Calculated properties

V4Pd (Fmmm), (100) surface, 7.7 Å film
functional: HSE06
average DOS within approximately ±0.2 eV of the Fermi level: 0.744 states/eV per atom

Ag3Cu7(110) surface (P4/mmm), film thickness 6.0 Å
functional: HSE06
remark: doubtful
average DOS within approximately ±0.2 eV of the Fermi level: 0.307 states/eV per atom